D019 GaTi₃ (P6₃/mmc) by DFT (PBEsol) -> formation enthalpy -0.36 eV per atom
InPtMg (F4̄3m) by r2SCAN meta-GGA -> a-axis length 6.317 angstrom, mass density 8.804 g/cm^3, average nearest-neighbor distance 2.736 angstrom
2H-WTe₂, +2.4% biaxial strain in the (0001) plane, other dimensions held by rVV10 -> softest optical mode frequency at q = 0 (negative if unstable) 18.56 1/cm
Ga₆InP₇ (R3m), -1% biaxial strain in the (0001) plane by DFT (PBEsol) -> softest optical mode frequency at q = 0 (negative if unstable) 39.57 1/cm